Calculated properties

| formula | space group | system | functional | remark | result | observed |
|---|---|---|---|---|---|---|
| amorphous Si:H at 10 at.% H concentration (cell composition H12Si108) | - | one Ne atom, site of lowest insertion energy in one supercell, nearest atom of the unperturbed glass 2.6 Å from its center, tightest contact Ne–H 2.62 Å | r2SCAN+rVV10 | not checked against measurements; a learned potential made the glass | gas insertion energy E_ins (w.r.t. the free gas, negative for binding) -0.15 eV; zero-point energy correction to the solution energy 0.01 eV | - |
| O-site vacancy at the (100)-plane 180° domain wall in Pca2₁ orthorhombic HfO2 | - | with the tetragonal pattern reversed and the polar layers in register, charge +1, defect at (0.25, 0.75, 0.25) of the non-polar parent's cell, 3-fold O site, one defect per 51 Å² of wall | r2SCAN on r2SCAN+rVV10 geometries | not checked against measurements; uncorrected for its images' field, which can attract the wall | magnitude of the energy change of the defect from one domain to the other 0.001 eV | - |
| Cu_6 adsorbed on Cl-covered α-cristobalite SiO2(101) (4.9 Cl/nm²) | - | not reacted with the substrate | rev-vdW-DF2 | the same calculation in r2SCAN+rVV10 missed its lab check; the flat form isn't level | energy of the heaped or upright form less the flat-lying form -0.30 eV | - |
| beta-gallium oxide | - | phosphorus at the gallium position, 4i lattice site, nearest-neighbour shell of 4 O atoms, mean separation 1.85 Å | HSE06 | - | nearest-neighbour P–O distance, charge state +2 1.54 Å; P dopant offset from the lattice site at q = +2 0.04 Å | - |
| reaction of the NH2O⁻ anion with Si(OSiH3)2F–OSiH3 (model compound for SiO2) that cleaves the Si–O linkage in water | - | with 3 extra explicit water molecules and 1 M etchant, via an associative route | ωB97M-V/C-PCM//B3LYP-D4 | this method missed its lab check; the change with temperature is unreliable | log10 of the per-bond transition state theory rate in s⁻¹ at 80 °C in 1 M etchant 2.8 | - |
| 6.9 Cl atoms per nm² between two hcp Ru(10-10) crystals | - | bottom layer named first, in-plane close-packed directions parallel | PBEsol | the same calculation in r2SCAN missed its lab check; an idealized interface | interface-stack work of separation, weakest plane 2.27 J/m2 | - |
| gaseous LiCl | - | name: lithium chloride | r2SCAN-D4//ωB97X-D3(BJ) | not checked against measurements | VIE 9.97 eV; adiabatic ionisation energy 9.65 eV; vertical electron affinity EA_v 0.57 eV; first VDE of the corresponding monoanion 0.64 eV | - |
| heavily doped GaAs (F-43m) with 3.7% substitution of As by C ([C] = 8.1×10²⁰ cm⁻³) | - | periodically doped with neutral impurities, r2SCAN cell parameters from before doping | r2SCAN | not checked against measurements | computed lattice-strain contribution to the doping-induced band gap change 0.173 eV | - |
| undercoordinated Si atom (two bonds to O, one to Si, one dangling) near the boundary between SiO2 and the (110) surface of Si0.75Ge0.25 strained to a Si substrate | - | 1.4 Å into the amorphous SiO2 from interface 1, total charge 0, reaction: Si-H + HF → Si-F + H2 | HSE06 | one path at one site in one model; not checked against measurements | forward activation energy 1.55 eV | - |
| gaseous InMe(NiPr2) | - | name: (diisopropylamido)(methyl)indium | PBE0-D3(BJ)//ωB97X-D3(BJ) | not checked against measurements | VIE 6.70 eV; adiabatic ionisation energy 5.49 eV; vertical electron affinity EA_v 0.91 eV; electron affinity (adiabatic) 1.50 eV; first VDE of the corresponding monoanion 1.74 eV | - |
| scandium monosilicide | Cmcm, orthorhombic | carbon at the silicon position | r2SCAN + defect scattering theory | not checked against measurements | orientationally averaged specific residual resistivity (dilute limit) 10.8 μΩ cm per at.%; Δρ_0,a/c in the dilute limit 16.5 μΩ cm per at.%; b-axis residual resistivity per atomic percent in the dilute limit 12.1 μΩ cm per at.%; c-axis residual resistivity per atomic percent in the dilute limit 3.66 μΩ cm per at.% | - |
| amorphous oxide with a metal composition of In:Ga:Zn = 2:1:1 | - | O atom (neighbours Zn at 1.90 Å (which has 4 O), Zn at 2.01 Å (4 O), In at 2.17 Å (5 O), In at 2.25 Å (5 O); 2.56 Å from the defect) at an O vacancy holding two H (charge 0; as two H on metals; the missing O was bonded to 1 In, 1 Ga and 2 Zn; nearest metals In at 1.9 Å, Ga at 2.0 Å, Zn at 2.1 Å, Zn at 2.2 Å and Zn at 3.6 Å) | LAK ΔSCF on r2SCAN geometries | not checked against measurements; a learned potential made the glass | O 1s core-level binding energy shift relative to the O average in the defect-free film 0.10 eV | - |
| tetragonal perovskite barium titanate | - | ruthenium at the barium position | r2SCAN with HSE06 band edges | the perfect host is probably unstable at 0 K | zero-phonon line for electron capture in charge state +4 1.73 eV; reorganization energy for electron capture by the q = +4 defect 1.21 eV | - |
| the reaction MoF6* → MoF5* + F* on Mo(110) precovered with 5.3 CH3 per nm² | - | 1.12 nm² cell | RPBE//rev-vdW-DF2 | the barrier may be too high, as the path starts above the reactants' lowest state | activation energy from the adsorbed reactant 0.78 eV; apparent activation energy relative to the gas-phase reactant -0.15 eV | - |
| amorphous oxide with a metal composition of In:Ga:Zn = 1:3:2 | - | O atom (bonded to 2 In and 2 Ga; 3.28 Å from the defect) at interstitial H (charge -1; as a hydroxyl; nearest metals Ga at 2.4 Å, Zn at 2.7 Å, Ga at 2.9 Å, In at 3.1 Å and In at 3.2 Å) | r2SCAN | not checked against measurements; a learned potential made the glass; metals trap two of the electrons, and in HSE06 such forms are almost never as stable as charge +1; includes a lasting rearrangement of the glass; without the cell's charged background, about 0.2 eV higher per unit of positive charge; with the core hole its sign may differ | O 1s binding energy shift in the initial-state approximation, relative to the O mean in the pristine film 0.31 eV; initial-state chemical shift of the O 1s XPS binding energy from the same atom's defect-free value -0.16 eV | - |
| the reaction Ir(EtCp)(cod)(g) + 15 HCOOH(g) → Ir(s) + 30 CO(g) + 51/2 H2(g) | - | cod: 1,5-cyclooctadiene | r2SCAN+rVV10//rev-vdW-DF2 | this method missed its lab check, putting depositions too far uphill | reaction energy from total electronic energies 41.04 eV; reaction free energy at 200 °C with each gas at 1 bar 8.01 eV; reaction free energy at 300 °C with each gas at 1 bar 2.51 eV; reaction free energy at 400 °C with each gas at 1 bar -3.03 eV | - |
| single ruthenium adatom on suspended monolayer GaS without defects | - | transition-state structure for through-plane migration across the sheet | r2SCAN+rVV10 | the highest hop lies on one face, not in the crossing | distance of the atom from the monolayer mid-plane 3.85 Å; Bader effective charge of Ru, positive for electron loss 0.30 e; local magnetic moment on the Ru atom from Hirshfeld partitioning 1.75 Bohr magnetons; net spin moment 2 Bohr magnetons; r_min(Ru–S) 2.34 Å; E_def of the sheet 0.20 eV | - |
| a free-standing (112) film of 8 cation layers cut from tetragonal (P42/nmc) ZrO2 | - | indexed on a 3.6 × 3.6 × 5.2 Å cell, with 2 H2O taken up on each face per 37 Å² cell | r2SCAN+rVV10 | this method missed its lab check; it may have no barrier to the lower form; only metastable | specific surface energy (mean of both faces, relative to the crystal and free H2O at 0 K) 0.2 J/m2; energy of adsorption on the initially bare film, per H2O (negative when energetically favoured) -1.980 eV | - |
| a shorted capacitor of tetragonal (P4mm) KNbO3 (001) between SrO-ended SrNbO3(001) electrodes | - | 17 cation planes thick, ending in NbO2, cubic perovskite SrNbO3 strained to fit the film, abrupt single-domain model, at the interface that the polarization points toward | r2SCAN+rVV10 | not checked against measurements | areal density of Nb(film)–Sr(electrode) contacts 25.4 per nm²; min. contact length (film Nb to electrode Sr) 3.45 Å; average Nb–Sr contact length (Nb in the film, Sr in the electrode) 3.45 Å; areal density of K(film)–Sr(electrode) contacts 6.3 per nm²; min. contact length (film K to electrode Sr) 4.05 Å; average K–Sr contact length (K in the film, Sr in the electrode) 4.05 Å | - |
| MgCp2 adsorbed on Ge(100)-(2×1), with one H on each dimer atom | - | molecularly adsorbed at 0.78 per nm² | r2SCAN+rVV10 | - | shortest non-bonded adsorbate Mg to surface H distance 3.21 Å | - |
| CHF3 adsorbed on H-terminated Si(100)-(2×1) with one H per dimer atom | - | molecularly adsorbed at 0.85 per nm² | r2SCAN+rVV10 | - | substrate deformation energy E_def,sub 0.00 eV; ΔE_def of the adsorbate 0.00 eV; ΔE_int of the deformed adsorbate and slab -0.20 eV; E_c^nl contribution to E_ads -0.14 eV; zero-point vibrational energy difference upon adsorption 0.01 eV; highest adsorbate harmonic frequency 3109 cm-1 | - |
| Si dangling bond (backed by three C) with P in place of the Si near the interface of SiO2 on the polar faces of 4H-SiC (model 3) | - | depth 0.7 Å in the 4H-SiC, SiO2 on Si-face (0001), interface 1 | TASK | one site in one model; shallow levels aren't counted | trap charge state in equilibrium with E_F at E_v of 4H-SiC 1 e; stable charge state at the CBM of 4H-SiC 0.00 e | - |
| single Au atom adsorbed on the Se side of free-standing 2H Janus MoSSe monolayer | - | - | HSE06 | such sites, shapes and spins missed their lab check | M_tot (spin only, q = +1) 0.0 Bohr magnetons; nearest-neighbour Au–Se distance in charge state +1 2.71 Å; Au height above the top atomic layer in charge state +1 1.97 Å; atomic charge of Au by Bader partitioning, total charge +1 0.27 e; M_tot (spin only, q = 0) 1 Bohr magnetons; nearest-neighbour Au–Se distance in charge state 0 2.85 Å | - |
| gaseous Ti(vinyl)4 | - | name: tetravinyltitanium | r2SCAN-D4//ωB97X-D3(BJ) | not checked against measurements | VIE 8.64 eV; AIE (cation rearranges) 4.95 eV; vertical electron affinity EA_v 0.59 eV; electron affinity (adiabatic) 1.14 eV; first VDE of the corresponding monoanion 1.44 eV | - |
| addition WO2Cl2(g) + HI(g) → WO(OH)Cl2I(g) | - | - | ωB97X-D3(BJ) | - | Hirshfeld partial charge on W in the reaction product 0.69 e | - |
| InGaZnO4 quenched into the amorphous state at 3 K ps⁻¹ | - | Ga atom (with a share of the trapped electrons; neighbours O at 1.83, 1.83 and 1.91 Å; nearest metal Zn at 2.57 Å; 1.46 Å from the defect) at an O vacancy (charge 0; the missing O was bonded to 2 In, 1 Ga and 1 Zn; nearest metals Ga at 1.5 Å, Zn at 1.8 Å, In at 2.0 Å, In at 2.5 Å and Zn at 3.3 Å) | LAK ΔSCF on r2SCAN geometries | not checked against measurements; a learned potential made the glass | Ga 2p core-level binding energy shift relative to the Ga average in the defect-free film -0.39 eV | - |
| CH3F* → CH3* + F* on Al/Co-terminated CoAl(110) | - | - | RPBE//rev-vdW-DF2 | not checked against measurements | reaction energy with each species adsorbed separately -1.14 eV | - |
| RhCl adsorbed on O-precovered Rh(111) with 6.0 O atoms per nm² | - | cell cross-section 1.01 nm^2 | rev-vdW-DF2 | this method missed its lab check on clean surfaces | formation energy (reference species: Rh(s), HCl(g), H2(g)) 0.36 eV; change in adsorption energy relative to the clean surface (positive = weaker binding) 0.13 eV | - |
| gas-phase ion-pair formation e⁻ + SnCl3(StBu) → SnCl2(StBu)⁺ + Cl⁻ + e⁻ | - | - | ωB97M-V//ωB97X-D3(BJ) | not checked against measurements | thermochemical reaction threshold ΔE(0 K) 7.62 eV | - |
| gaseous SnH3(OiPr)⁺ | - | doublet, cation of: trihydrido(isopropoxo)tin | ωB97X-D3(BJ) | - | central atom–ligand distance d(Sn–H) 1.684 Å; internuclear separation R(Sn–O) 2.145 Å; minimum H-Sn-H angle 117 deg; widest H–Sn–H angle 119 deg; minimum bond angle θ(H–Sn–O) 97 deg; θ_max(H–Sn–O) 100 deg | - |
| gaseous Mo(MeCp)2 | - | name: bis(methylcyclopentadienyl)molybdenum | ωB97M-V//ωB97X-D3(BJ) | - | ground-state 2S + 1 value 3 | - |
| MnP-type iridium monosilicide | - | - | rev-vdW-DF2 in VASP | - | E_form -0.7 eV/atom | formation enthalpy -134 kJ/mol, or -0.694 eV/atom (298 K) |